{"formula": "amorphous Al2O3/amorphous SiO2 heterostructure", "case": "O atom (bonded to 3 Al at 1.75 to 1.88 Å; 4.2 Å from the defect's centre; 5.3 Å into the amorphous Al2O3 from the other interface) at interstitial H (charge +1; 5.1 Å into the amorphous Al2O3 from the interface) in a stack", "xc": "PBEsol ΔSCF on HSE06 geometries", "remark": "atoms' shifts narrowly missed their lab check; one small model of the interface; includes a wider rearrangement of the stack", "O 1s chemical shift from the average binding energy in the bulk-like region of the amorphous Al2O3 in the absence of the defect [eV]": 0.89, "initial-state component of the O 1s binding-energy shift, referenced to the average peak position inside the pristine a-Al2O3 [eV]": 0.94, "O 1s final-state shift, referenced to the mean peak position in the interior of the pristine amorphous Al2O3 [eV]": -0.05}